Computed values

crystal & space group & method & result \\
\hline
YFe4As12 & Im-3, no. 204 & r²SCAN & occupation n_4d per Y atom 2.1; occupation n_3d per Fe atom 7.0; normalized first moment of the occupied Fe 3d projected density of states about EF -1.45 eV; occupation n_4s per As atom 1.7; normalized first moment of the occupied As 4s projected density of states about EF -10.87 eV; occupation n_4p per As atom 3.4 \\
KInSe2 & C2/c, no. 15 & r2SCAN+rVV10 & a-axis hole mass mh,a 1.6 m₀; hole eff. mass (b direction) 1.6 m₀; hole effective mass perpendicular to the ab plane 20 m₀ \\